DFT results

Within HSE06 on r2SCAN+rVV10 geometries, HfO2 with the monoclinic P21/c structure and dual cation substitution by Lu (12.5%) and Nb (12.5%) (zero stress, one Hf24Lu4Nb4O64 special quasirandom structure (SQS)) (remark: not checked against measurements) is found to have a calculated VBM–CBM gap (counting any defect levels) of 4.31 eV. Within r2SCAN+rVV10, the reaction Hf-N-H* + SiH2Cl2 → Hf-N-SiH2Cl* + HCl (next cycle's ligand exchange; following N-H* + HfCl4 → N-HfCl3* + HCl and then N-HfCl3* + NH3 → N-HfCl2(NH2)* + HCl and then N-HfCl2(NH2)* + NH3 → N-HfCl(NH2)2* + HCl and then N-HfCl(NH2)2* + NH3 → N-Hf(NH2)3* + HCl; the grafted Hf is bonded to one N and two NH2 of the surface) on β-Si3N4 (0001) surface with NH2 and NH densities of 6.0 and 6.0 nm⁻², respectively (1.50 nm² surface cell) (remark: other bonds change too) is found to have a bond distance of the new Si-N bond in the product state of 1.67 Å. Within PBE0-D4//rev-vdW-DF2, gaseous Al2(NEt2)2(tBu)2Cl2 in the saturated vapor over solid Al2(NEt2)2(tBu)2Cl2 (hypothetical molecular solid isotypic with the gallium analogue, P-1, Z(primitive) = 1) (remark: the same calculation in rev-vdW-DF2 missed its lab check on differences between like compounds; melting and decomposition are ignored; this method overstates metal-organics' vapor pressures, on average over tenfold) is found to have a mol. frac. at temp. where VP is 1 Torr of 1. Within LAK on r2SCAN geometries, a Ga atom (bonded to 4 O; 1.62 Å from the defect) at an O vacancy holding one H (charge -1; as H on metal; the missing O was bonded to 3 Ga; nearest metals Ga at 1.6 Å, In at 1.8 Å, Ga at 2.1 Å, Ga at 3.1 Å and Ga at 3.4 Å) in In-Ga-O in the amorphous phase (In:Ga at. ratio 1:5) (remark: such values missed their lab check; a learned potential made the glass; metals trap two of the electrons, and in HSE06 such forms are almost never as stable as charge +1) is found to have a ⁷¹Ga quadrupole coupling C_Q (eQV_zz/h) of -21.5 MHz. H_i point defect near the interface of a-Al2O3 on a-InGa3Zn2O8 (within amorphous InGa3Zn2O8, 6.4 Å off interface 1, attached to 1 O in charge state q = +1, to 2 Zn in charge state q = -1) was studied in r²SCAN (remark: one site in one model; shallow levels aren't counted), where its q for E_VBM ≤ E_F ≤ E_CBM in a-InGa3Zn2O8 equals 1 e. Within transition-state theory on r2SCAN+rVV10, the reaction N-H* + MoOF4 → N-MoOF3* + HF on AlN(0001) with a mixed 3:1 NH2:NH3 termination, one group on every top Al atom (cell footprint 1.00 nm², gas pressure set to 10 Pa) (remark: not checked against measurements; other bonds change too; the polar slab has an unscreened field; with estimated vibrations) is found to have an Arrhenius activation energy of the gaseous product's desorption step, 250 °C of 0.66 eV, a log10 of the product desorption prefactor in s⁻¹ (250 °C) of 15.3 and a log10 k in s⁻¹ for the product desorption step at 250 °C of 8.9. an O vacancy in the near-interface region of a SiO2/Si3N4 heterostructure (distance to interface 1 = 0.4 Å, in a-SiO2, Si coordination number 2) was studied in HISS (remark: one site in one model; shallow levels aren't counted; the carrier is trapped on other atoms nearby), where its stable charge state q at E_F = E_V (amorphous Si3N4) equals 2 e and its charge state of lowest formation energy at the conduction band minimum of amorphous Si3N4 equals -2 e. A boron-for-silicon substitution (B_Si) in zinc blende silicon carbide (3C polytype, charge 0, spin 1/2, about C3v symmetry, nucleus: Si with 4 C at 1.86 to 1.90 Å, 1.86 Å from the atom with the most spin, mean of 3 alike) was studied in PBEsol on HSE06 geometries, where its N↑ − N↓ in the atom's Voronoi cell equals 0.009 electrons.